the study of a defect (r2SCAN, against HSE06's band edges) run on Cs2AgRhF6 (Fm-3m), interstitial H finished: defect's formation energy in mid-gap, under the growth that favours it = 1.91 eV, formation energy of interstitial H⁺ at the valence-band top, from H2 gas = -0.16 eV
the study of a defect (r2SCAN, against HSE06's band edges) run on Cl6Cu3Rh (No. 146), H at an interstitial site finished: defect's formation energy in mid-gap, under the growth that favours it = 1.26 eV